{"formula": "amorphous InGaZnO4", "case": "O atom (neighbours Zn at 1.94 Å (which has 4 O), Zn at 1.97 Å (4 O), In at 2.16 Å (4 O), In at 2.16 Å (5 O); 2.74 Å from the defect) at an O vacancy holding two H (charge 0; as two H on metals; the missing O was bonded to 1 In, 1 Ga and 1 Zn; nearest metals Ga at 1.9 Å, Zn at 2.3 Å, In at 2.5 Å, Ga at 2.8 Å and Ga at 3.1 Å)", "xc": "HSE06 ΔSCF on r²SCAN geometries", "remark": "not checked against measurements; a learned potential made the glass; includes a lasting rearrangement of the glass", "O 1s core-level binding energy shift relative to the O average in the defect-free film [eV]": -0.14}